First-principles data

Q: What does r2SCAN meta-GGA give for wurtzite BeO?
A: The phonon cutoff frequency is 32.6 THz, the direction-averaged v$_{ST}$ is 7.11 km/s, the orientation-averaged fast shear wave velocity is 7.50 km/s and the longitudinal speed of sound v$_L$ averaged over all directions is 12.1 km/s.

Q: What does HSE06 (partly with r2SCAN force constants) give for InP?
A: The phonon cutoff frequency is 10.6 THz, the direction-averaged v$_{ST}$ is 2.65 km/s, the orientation-averaged fast shear wave velocity is 3.07 km/s and the longitudinal speed of sound v$_L$ averaged over all directions is 5.09 km/s.

Task: estimate the HSE06 (partly with r2SCAN force constants) result for 3C-SiC in F-43m.
Answer: phonon cutoff frequency 29.8 THz, direction-averaged v$_{ST}$ 7.40 km/s, orientation-averaged fast shear wave velocity 8.66 km/s and longitudinal speed of sound v$_L$ averaged over all directions 12.7 km/s

Q: What does r2SCAN meta-GGA give for wurtzite InN in P63mc?
A: The phonon cutoff frequency is 18.1 THz, the direction-averaged v$_{ST}$ is 2.69 km/s, the orientation-averaged fast shear wave velocity is 2.87 km/s and the longitudinal speed of sound v$_L$ averaged over all directions is 5.65 km/s.